## rhombohedral Au2SbTe(11-20) surface in No. 166, 8.1 Å slab
LDA results
remark: doubtful
electronic DOS in a window of about ±0.2 eV centered on the Fermi energy: 0.517 states/eV per atom

## monoclinic Ba2Pt2In intermetallic in No. 15, (010) face, 9.3 Å slab
r2SCAN+SOC results
electronic DOS in a window of about ±0.2 eV centered on the Fermi energy: 0.511 states/eV per atom

## tetragonal PtAuCuIn intermetallic in No. 119, (100) face, 6.0 Å slab
HSE06 results
remark: doubtful
electronic DOS in a window of about ±0.2 eV centered on the Fermi energy: 0.353 states/eV per atom

## monoclinic vanadium oxide V2O3(100) surface in No. 12, 19.9 Å slab
HSE06 results
electronic DOS in a window of about ±0.2 eV centered on the Fermi energy: 0.275 states/eV per atom

## Zr4AuGe in P4/mcc, (101) surface, 4.2 Å film
HSE06 results
electronic DOS in a window of about ±0.2 eV centered on the Fermi energy: 0.660 states/eV per atom

## tetragonal MgZr2Au3 intermetallic in No. 123, (110) face, 8.7 Å slab
r²SCAN results
electronic DOS in a window of about ±0.2 eV centered on the Fermi energy: 0.881 states/eV per atom

## tetragonal Hf2VZn intermetallic in No. 123, (110) face, 16.2 Å slab
PBEsol results
remark: doubtful
electronic DOS in a window of about ±0.2 eV centered on the Fermi energy: 1.214 states/eV per atom
spin polarisation in the vicinity of the Fermi level: 10.34 %
largest atomic spin magnetic moment: 1.350 μ_B

## tetragonal YRu2GeSi in No. 107
r²SCAN results
electronic DOS in a window of about ±0.2 eV centered on the Fermi energy: 0.466 states/eV per atom

## monoclinic Pt4Cu3Al intermetallic in No. 12, (100) face, 5.9 Å slab
r²SCAN results
electronic DOS in a window of about ±0.2 eV centered on the Fermi energy: 0.424 states/eV per atom

## rhombohedral MgHfSn2 intermetallic in No. 166, (10-10) face, 8.6 Å slab
PBEsol results
electronic DOS in a window of about ±0.2 eV centered on the Fermi energy: 0.484 states/eV per atom

## Pt2GeSn in Pmmn, (100) surface, 4.0 Å film
r²SCAN results
electronic DOS in a window of about ±0.2 eV centered on the Fermi energy: 0.544 states/eV per atom

## tetragonal Y5Ag intermetallic in No. 123, (110) face, 7.5 Å slab
HSEsol results
electronic DOS in a window of about ±0.2 eV centered on the Fermi energy: 1.351 states/eV per atom

## tetragonal scandium nickel aluminum germanide Sc2NiAl4Ge2(101) surface in No. 139, 7.8 Å slab
HSE06 results
remark: doubtful
electronic DOS in a window of about ±0.2 eV centered on the Fermi energy: 0.304 states/eV per atom

## cubic Cu3Sn intermetallic in No. 221, (111) face, 4.4 Å slab
r2SCAN+SOC results
electronic DOS in a window of about ±0.2 eV centered on the Fermi energy: 0.536 states/eV per atom

## tetragonal Rh2AgGa2 intermetallic in No. 127, (100) face, 14.2 Å slab
optPBE-vdW results
electronic DOS in a window of about ±0.2 eV centered on the Fermi energy: 0.424 states/eV per atom

## rhombohedral chromium manganese telluride CrMn3Te8 in No. 166, two-dimensional crystal, 2 monolayers
r2SCAN+rVV10 results
electronic DOS in a window of about ±0.2 eV centered on the Fermi energy: 0.321 states/eV per atom
spin polarisation in the vicinity of the Fermi level: 62.43 %
largest atomic spin magnetic moment: 3.557 μ_B